{"compound": "Pr2Rh5Sn4", "space_group": "Fmmm", "method": "r2SCAN", "volume per atom [Å^3/atom]": 21}
{"compound": "MgMnO3 ilmenite", "method": "r2SCAN", "volume per atom [Å^3/atom]": 10}
{"compound": "Li3ScBr6", "space_group": "C2", "method": "r²SCAN+rVV10", "volume per atom [Å^3/atom]": 24}
{"compound": "Zr2Zn3Al", "space_group": "R-3m", "method": "PBEsol", "volume per atom [Å^3/atom]": 16}